DFT results

Task: estimate the PBEsol+SOC result for VSi [Cmmm, #65] (lattice fixed to that of TiSi).
Answer: density of states N(E) averaged over approximately EF ± 0.2 eV 0.986 states/eV per atom

Q: What does DFT (PBEsol) give for HfTaSi2 [R-3m, #166] (ε = +2% along [11-20], all other strain components zero)?
A: The density of states N(E) averaged over approximately EF ± 0.2 eV is 0.549 states/eV per atom, the Fermi velocity averaged over the Fermi surface is 4.686 10⁵ m/s, the E_strained − E_unstrained is 4.781 meV atom⁻¹ and the applied uniaxial stress (σ > 0 for tension) is 4.435 GPa.